Compound	Space group	System	Functional	Remark	Result
rhombohedral Pd4Ag	R-3m	uniaxial [11-20] strain of +2%, laterally clamped	r2SCAN	-	strain energy 4.748 meV per atom; uniaxial stress (tension positive) 4.409 GPa
hexagonal CsHgNO3Cl2	P63/mmc	+1% equibiaxial strain in (10-10), other strain components zero	r2SCAN	-	strain energy 0.056 meV per atom; mean biaxial stress (tension positive) 0.320 GPa
hexagonal Pt3In2	P63/mmc	under uniaxial strain of -2% in the [1-100] direction	PBEsol	-	strain energy 5.425 meV per atom; uniaxial stress (tension positive) -4.745 GPa
trigonal Ir2CoPdSi2	P3m1	(0001)-plane biaxial strain: -2%	HSE06	doubtful	strain energy 13.88 meV per atom; mean biaxial stress (tension positive) -7.936 GPa
tetragonal Fe7Pd9	I4/mmm	+1% equibiaxial strain in (110), other strain components zero	MEAM (force field)	not the ground state; doubtful: it relaxed to a cell whose proportions differ from the given one's by over 8%	strain energy 3.009 meV per atom; mean biaxial stress (tension positive) 3.397 GPa
rock-salt zinc monoxide	Fm-3m	uniaxial [001] strain of +1.5%, laterally clamped	PET-OMat-S (machine-learned potential)	-	strain energy 1.346 meV per atom; uniaxial stress (tension positive) 2.792 GPa
orthorhombic Pt3Pd2In	Fddd	(001)-plane biaxial strain: -2%	PET-OMAD-S (machine-learned potential)	-	strain energy 11.03 meV per atom; mean biaxial stress (tension positive) -5.556 GPa
rhombohedral Li7TaO6	R3	+1.5% shear deformation between [11-20] and [1-100]	PET-MAD-S 1.6+D3(BJ) (machine-learned potential)	-	strain energy 0.367 meV per atom; shearing stress 0.871 GPa
AuGeSb	F-43m	+2% uniaxial strain along [110]	MACE-MPA-0 (machine-learned potential)	-	strain energy 0.400 meV per atom; uniaxial stress (tension positive) 0.247 GPa
orthorhombic SrTaNO2	Ima2	(001)-plane biaxial strain: -3%	r2SCAN	-	strain energy 33.81 meV per atom; mean biaxial stress (tension positive) -13.21 GPa
Cs2TcF6	P-3m1	+1.5% shear strain between [1-100] and [0001]	PBEsol	-	strain energy 0.132 meV per atom; shearing stress 0.146 GPa
cubic Cs2PoI6	Fm-3m	(110)-plane biaxial strain: +4.5%	r2SCAN+D3(BJ)	-	strain energy 12.59 meV per atom; mean biaxial stress (tension positive) 0.869 GPa